* Zr2Cs3I9 in P6_3/mmc: r2SCAN+rVV10 energy to give off solid I 1.49 eV per I atom, mass that the first step gives off as I 14.7 %
* La2AsI2 in P-3m1: r2SCAN+D4 density 5.45 g/cm³, energy above competing phases -37 meV/atom, states at Fermi level 0.37 per eV per atom
* Y5ScO9 in Cm: the RPA on formation and cohesion (on PBEsol's orbitals) formation energy by the RPA -3.83 eV per atom, cohesive energy by the RPA 6.85 eV per atom
* FeTlF4 in P4/mbm: r2SCAN+U+rVV10 net magnetic moment 0.00 μB/atom